First-principles data

When one substitutional Ga at a first-layer N site on TiN(100) (Ga relaxes off the site) is calculated with rev-vdW-DF2 (remark: run without spin, though it may be magnetic), the signed vertical distance of Ga above the clean slab's top atoms is 1.30 Å, the Δr(Ga) relative to the lattice site is 1.30 Å, the nearest Ga–Ti separation is 2.64 Å, the Bader effective charge of Ga is -0.83 e and the largest host-lattice atomic displacement u_max is 0.14 Å.